Compound	Space group	Functional	Remark	Formation enthalpy [eV atom⁻¹]
LiLaSn2O6	P4/mmm	PBE	-	-2.0
ordered Hg0.5Mg0.5Se	No. 186	SevenNet-l3i5+D3(BJ) (machine-learned potential)	-	-0.7
In2B2PBi3	No. 25	PBE+D3(BJ)	doubtful: it includes the strain energy of another functional's geometry	0.4
TaMoN2Cl2	P-6m2	PET-OMAD-S (machine-learned potential)	doubtful: it includes the strain energy of another functional's geometry	-0.3
Ag3Cu3GaSb	No. 160	PBEsol	-	0.1
Sn5Te4	No. 139	r2SCAN	-	0.0
SnGe6C	Pm	MACE-MPA-0 (machine-learned potential)	-	0.3
Li4Au2AlPb	No. 160	PBEsol	-	-0.5